Calculated properties

| Compound | Symmetry | System | Method | Remark | Result |
|---|---|---|---|---|---|
| 2H-WSe$_2$ | - | N-Ta pair (N$_\text{Se}$–Ta$_\text{W}$), 2H polytype, at the measured lattice, charge 0, Cs symmetry, local vibrational mode: the highest of 4 | r2SCAN | - | share of the mode's kinetic energy (on the defect's N) 0.96; angle of the motion from the c axis (for the defect's N) 67 degrees |
| amorphous In-Ga oxide (In:Ga = 1:5) | - | Ga atom (bonded to 5 O at 1.89 to 2.01 Å), defect-free, quenched sample 3 | r²SCAN with semicore states | such values missed their lab check; a learned potential made the glass | quadrupole coupling C_Q of ⁷¹Ga 19.5 MHz |
| the gas-phase protolysis Al(CH3)I2 + HI → AlI3 + CH4 | - | - | ωB97X-D3(BJ) | - | activation entropy at 298 K and 1 bar (from separated reactants, singlet path) -158.7 J/(mol K); zero-point contribution to the activation enthalpy (from separated reactants, singlet path) 0.9 kJ/mol |
| the gas-phase dissociative electron attachment e⁻ + Cu(NEt2) → Cu⁻ + NEt2 | - | - | CCSD(T)//ωB97X-D3(BJ) | not checked against measurements | thermochemical threshold energy at 0 K 1.01 eV |
| 4H-SiC | - | B-Mg pair (B$_\text{Si}$–Mg$_\text{Si}$), kk configuration on Si sites, total magnetic moment 2 μ_B for q = +1 and 3 μ_B for q = 0 | DD-r²SCAN | the spin is unsure | mass-weighted displacement ΔQ between the charge states (+1/0) 1.54 amu^½ Å; largest displacement of an atom between the charge states (+1/0) 0.25 Å |
| gaseous Mo(CO)2(N2) | - | name: dicarbonyl(dinitrogen)molybdenum | G0W0@ωB97X-D3(BJ)//ωB97X-D3(BJ) | not checked against measurements | binding energy of occupied level 1 (counted from the highest, with levels of like energy grouped) 7.5 eV; binding energy of occupied level 2 (counted from the highest, with levels of like energy grouped) 7.7 eV; binding energy of occupied level 3 (counted from the highest, with levels of like energy grouped) 7.9 eV; binding energy of occupied level 4 (counted from the highest, with levels of like energy grouped) 13.8 eV; binding energy of occupied level 5 (counted from the highest, with levels of like energy grouped) 14.3 eV; binding energy of occupied level 6 (counted from the highest, with levels of like energy grouped) 14.8 eV |
| amorphous In-Ga-Zn oxide (In:Ga:Zn = 5:1:6) | - | Zn atom (with a share of the trapped electrons; neighbours O at 2.08, 2.11 and 2.17 Å; nearest metal Zn at 2.60 Å; 1.56 Å from the defect) at an O vacancy (charge 0; the missing O was bonded to 4 Zn; nearest metals Zn at 1.6 Å, Zn at 1.6 Å, Zn at 1.7 Å, Zn at 2.1 Å and Ga at 3.5 Å) | r2SCAN | such values missed their lab check; a learned potential made the glass | quadrupole coupling C_Q of ⁶⁷Zn 14.1 MHz; field-gradient asymmetry η 0.62 |
| monoclinic HfO$_2$ | P2$_1$/c, no. 14 | N-Ta pair (N$_\text{O}$–Ta$_\text{Hf}$), charge +1, spin 1/2, on the O site with 3 Hf at a mean 2.08 Å, about C1 symmetry, nucleus: O with 3 Hf at 2.05 to 2.13 Å, 2.79 Å from the atom with the most spin | HSE06 | this charge is never the stable one | principal ¹⁷O hyperfine value (smallest in size) -2.12 MHz; principal ¹⁷O hyperfine value (middle in size) -2.30 MHz; principal ¹⁷O hyperfine value (largest in size) -14.8 MHz; core-polarization part of the isotropic ¹⁷O hyperfine coupling 3.32 MHz |
| the reaction MoCl5* + SiH3* → MoCl4* + SiH3Cl* on Mo/Si-terminated tetragonal MoSi2(110) | - | - | harmonic transition-state theory on r²SCAN+rVV10//rev-vdW-DF2 | the same calculation in rev-vdW-DF2 missed its lab check on barriers | log10 of the forward rate constant in s⁻¹ (200 °C, per site at unit coverages) 6.6; log10 of the forward rate constant in s⁻¹ (300 °C, per site at unit coverages) 7.6; log10 of the forward rate constant in s⁻¹ (400 °C, per site at unit coverages) 8.4; log10 of the backward rate constant in s⁻¹ (300 °C, per site at unit coverages) 3.2 |
| non-polar orthorhombic (Pbcn) HfO2 with Ba on 3.12% of the cation sites and W on 3.12% of the cation sites | - | stress-free, one quasi-random Hf30BaWO64 cell | r²SCAN+rVV10 | - | mean Bader charge of Ba 1.56 e; mean Bader charge of Hf 2.73 e; mean Bader charge of W 3.17 e; mean Bader charge of O -1.35 e |
| V_P near the interface of pseudomorphic In$_{0.5}$Ga$_{0.5}$As on InP(001) | - | in InP, 5.2 Å from interface 1, bonded to 4 In atoms | HSE06 | one site in one model; one charge is only metastable; this method missed its lab check | mass-weighted displacement ΔQ between the charge states (+3/+1) 17.5 amu^½ Å |
| α-quartz SiO2(10-10) with 7.6 vicinal silanols per nm², after replacing 0.8 OH per nm² by Cl | - | 1.31 nm^2 surface supercell | r²SCAN+rVV10 | - | mean Bader charge (added Cl bonded to 1 Si) -0.77 e; mean Cl-Si bond length (added Cl bonded to 1 Si) 2.055 Å |